Tetrakis(dimethylamido)hafnium adsorbed on a full inhibitor layer of CF3COOH (bound by CF3COOH + NH2* → C2O2F3* + NH3; 3.4 per nm²) on amorphous Si3N4 with 4.3 NH2 and 4.3 NH per nm² (1.16 nm² cell) was studied in transition-state theory on r2SCAN+rVV10 (remark: not checked against measurements; one patch of a glass that a learned potential made; the slab has a lower form; with estimated vibrations), where its Arrhenius activation energy of molecular desorption (250 °C) equals 0.76 eV, its log10 of the prefactor of molecular desorption in s⁻¹ (250 °C) equals 19.1, its log10 of the rate constant of molecular desorption in s⁻¹ (150 °C) equals 10.1, its log10 of the rate constant of molecular desorption in s⁻¹ (250 °C) equals 11.8 and its log10 of the rate constant of molecular desorption in s⁻¹ (350 °C) equals 13.0.
(benzene)(1,3-cyclohexadiene)ruthenium adsorbed on a full inhibitor layer of acetic acid (bound by AcOH + OH* → C2H3O2* + H2O; 3.4 per nm²), less one molecule per cell, on amorphous SiO2 with 4.1 OH/nm² (1.45 nm² supercell) was studied in transition-state theory on HSE06-D3(BJ)//r2SCAN+rVV10 (remark: not checked against measurements; one patch of a glass that a learned potential made; the slab has a lower form; with estimated vibrations), where its Arrhenius activation energy of molecular desorption (250 °C) equals 0.69 eV, its log10 of the rate constant of molecular desorption in s⁻¹ (150 °C) equals 9.7, its log10 of the rate constant of molecular desorption in s⁻¹ (250 °C) equals 11.3 and its log10 of the rate constant of molecular desorption in s⁻¹ (350 °C) equals 12.3.
Within transition-state theory on r2SCAN+rVV10, trimethylaluminium adsorbed on a full inhibitor layer of (dimethylamino)trimethylsilane (bound by SiMe3(NMe2) → SiC5H14N* + ½ H2; 2.0 per nm²) on clean (110) facet of W (1.48 nm² supercell) (remark: not checked against measurements; with estimated vibrations) is found to have a Arrhenius activation energy of molecular desorption (250 °C) of 0.41 eV, a log10 of the prefactor of molecular desorption in s⁻¹ (250 °C) of 15.9, a log10 of the rate constant of molecular desorption in s⁻¹ (150 °C) of 10.9, a log10 of the rate constant of molecular desorption in s⁻¹ (250 °C) of 11.9 and a log10 of the rate constant of molecular desorption in s⁻¹ (350 °C) of 12.5.
Within transition-state theory on HSE06-D3(BJ)//r2SCAN+rVV10, MoCl5 adsorbed on a full inhibitor layer of 1,2,4-triazole (bound by triazole + OH* → C2H2N3* + H2O; 2.7 per nm²) on amorphous Al2O3 with 7.2 OH/nm² (1.11 nm² supercell) (remark: not checked against measurements; one patch of a glass that a learned potential made; the slab has a lower form; with estimated vibrations) is found to have a Arrhenius activation energy of molecular desorption (400 °C) of 1.75 eV, a log10 of the rate constant of molecular desorption in s⁻¹ (250 °C) of 0.9, a log10 of the rate constant of molecular desorption in s⁻¹ (400 °C) of 4.7 and a log10 of the rate constant of molecular desorption in s⁻¹ (550 °C) of 7.1.